DFT results

the gas-phase reaction SiH3(NiPr2) + NH3 → SiH2(NH2)(NiPr2) + H2 was studied in transition-state theory on ωB97M-V//PBE0-D3(BJ) (remark: not checked against measurements; the barrier from the reactants' complex may be much higher), where its common logarithm of the pseudo-unimolecular rate constant in s⁻¹ at 200 °C with the co-reactant at 100 Pa equals -15.4, its common logarithm of the pseudo-unimolecular rate constant in s⁻¹ at 300 °C with the co-reactant at 100 Pa equals -12.4 and its common logarithm of the pseudo-unimolecular rate constant in s⁻¹ at 400 °C with the co-reactant at 100 Pa equals -10.3.
the gas-phase reaction Zr(NEt2)4 + HF → ZrF(NEt2)3 + HNEt2 was studied in transition-state theory on r²SCAN-D4//PBE0-D3(BJ) (remark: not checked against measurements; the reactants first form a complex; the barrier from the reactants' complex may be much higher; at the collision or kT/h limit), where its common logarithm of the pseudo-unimolecular rate constant in s⁻¹ at 200 °C with the co-reactant at 100 Pa equals 6.9.
the gas-phase reaction Ru(EtCp)2 + NH3 → Ru(EtCp)(NH2) + EtCpH was studied in transition-state theory on ωB97M-V//PBE0-D3(BJ) (remark: not checked against measurements; the saddle lies below the separated products; the barrier from the reactants' complex may be much higher), where its common logarithm of the pseudo-unimolecular rate constant in s⁻¹ at 200 °C with the co-reactant at 100 Pa equals -24.1, its common logarithm of the pseudo-unimolecular rate constant in s⁻¹ at 300 °C with the co-reactant at 100 Pa equals -19.4 and its common logarithm of the pseudo-unimolecular rate constant in s⁻¹ at 400 °C with the co-reactant at 100 Pa equals -16.1.
the gas-phase reaction CoI2 + SiH4 → CoHI + SiH3I was studied in transition-state theory on ωB97M(2)//PBE0-D3(BJ) (remark: not checked against measurements; the saddle lies below the separated products; spin-orbit coupling is treated only roughly; oxidative addition wasn't searched), where its common logarithm of the pseudo-unimolecular rate constant in s⁻¹ at 200 °C with the co-reactant at 100 Pa equals -5.6, its common logarithm of the pseudo-unimolecular rate constant in s⁻¹ at 300 °C with the co-reactant at 100 Pa equals -3.9 and its common logarithm of the pseudo-unimolecular rate constant in s⁻¹ at 400 °C with the co-reactant at 100 Pa equals -2.7.
Within transition-state theory on CCSD(T)//PBE0-D3(BJ), the gas-phase reaction NbCl5 + H2O → NbCl4(OH) + HCl (remark: not checked against measurements; the barrier from the reactants' complex may be much higher) is found to have a common logarithm of the pseudo-unimolecular rate constant in s⁻¹ at 200 °C with the co-reactant at 100 Pa of 1.1, a common logarithm of the pseudo-unimolecular rate constant in s⁻¹ at 300 °C with the co-reactant at 100 Pa of 1.4 and a common logarithm of the pseudo-unimolecular rate constant in s⁻¹ at 400 °C with the co-reactant at 100 Pa of 1.7.
Within transition-state theory on CCSD(T)//ωB97M-V, the gas-phase reaction Mo(NMe2)4 + HF → MoF(NMe2)3 + HNMe2 (remark: not checked against measurements; the saddle lies below the separated products; the reactants first form a complex; a lower saddle may have been missed; the barrier from the reactants' complex may be much higher) is found to have a common logarithm of the pseudo-unimolecular rate constant in s⁻¹ at 200 °C with the co-reactant at 100 Pa of 6.7, a common logarithm of the pseudo-unimolecular rate constant in s⁻¹ at 300 °C with the co-reactant at 100 Pa of 6.0 and a common logarithm of the pseudo-unimolecular rate constant in s⁻¹ at 400 °C with the co-reactant at 100 Pa of 5.6.
Within transition-state theory on r²SCAN-D4//PBE0-D3(BJ), the gas-phase reaction MoO2(Me-amd)2 + H2 → MoO2H(Me-amd) + HMe-amd (Me-amd: N,N'-dimethylacetamidinato) (remark: not checked against measurements) is found to have a common logarithm of the pseudo-unimolecular rate constant in s⁻¹ at 200 °C with the co-reactant at 100 Pa of -7.5, a common logarithm of the pseudo-unimolecular rate constant in s⁻¹ at 300 °C with the co-reactant at 100 Pa of -5.6 and a common logarithm of the pseudo-unimolecular rate constant in s⁻¹ at 400 °C with the co-reactant at 100 Pa of -4.2.
the gas-phase reaction ZnH2 + HF → ZnHF + H2 was studied in transition-state theory on PBE0-D3(BJ) (remark: not checked against measurements; the barrier from the reactants' complex may be much higher), where its common logarithm of the pseudo-unimolecular rate constant in s⁻¹ at 200 °C with the co-reactant at 100 Pa equals 1.4, its common logarithm of the pseudo-unimolecular rate constant in s⁻¹ at 300 °C with the co-reactant at 100 Pa equals 1.9 and its common logarithm of the pseudo-unimolecular rate constant in s⁻¹ at 400 °C with the co-reactant at 100 Pa equals 2.3.